Simulation summary

uncovered (0001) face of cobalt, surface Co atom (bonded to H and 9 Co; level with the adsorbate-free surface's top heavy atom; one of 4 alike) beside reacted CoCp2 (split into C10H8Co (on Co) and 2 × H (on Co)), at a coverage of 1.19/nm² by r2SCAN on r2SCAN+rVV10 geometries (remark: other products may be lower) -> Co Bader charge (ground state) 0.08 e, Bader charge on core-ionised Co, counting the hole's positive charge -0.04 e, on-site spin magnetic moment μ_s of Co (ground state, no core hole) 1.82 μB, on-site spin magnetic moment μ_s of Co (XPS final state, with core hole) 0.48 μB, range (max − min) of Co 2p3/2 shifts over like atoms in the initial-state approximation 0.06 eV